First-principles data

Task: estimate the HSE12 result for a Ru2Si4Zr3(0 1 0) slab in #12 (4.0 Å slab).
Answer: electron work function 4.45 eV

Task: estimate the r2SCAN result for a Ni5Sc4Zn(1 1 0) slab in #123 (4.4 Å slab).
Answer: electron work function 3.54 eV

Task: estimate the optPBE-vdW result for a FN5Y6(0 1 0) slab in #12 (15.5 Å slab).
Answer: electron work function 3.23 eV

Task: estimate the r2SCAN result for an Au3V(0 0 1) slab in #129 (13.3 Å slab).
Answer: electron work function 5.01 eV

Task: estimate the r2SCAN result for a NNbZr(1 0 0) slab in #129 (8.2 Å slab).
Answer: electron work function 3.18 eV

Q: What does PBEsol give for an Ag5Cu2(11-20) slab in #166 (4.2 Å slab)?
A: The electron work function is 4.36 eV.

Task: estimate the LDA result for the (10-10) surface of Sc3Ir2In3 in P-62m (19.2 Å film).
Answer: electron work function 3.39 eV

Task: estimate the BEEF-vdW result for the (100) surface of MgPt5Pd2 in I4/mmm (3.9 Å film).
Answer: electron work function 5.26 eV